DFT results

At the r²SCAN on HSE06 geometries level, a S–N defect pair (S_Si–N_i) in silicon (charge 0, spin 1/2, about Cs symmetry, nucleus: S with 3 Si at 2.30 to 2.34 Å, part of the defect, 2.34 Å from the atom with the most spin) (remark: the cell is far too small for this state) shows a ³³S NQCC of 25.2 MHz and a Voronoi spin population of the atom of 0.037 electrons.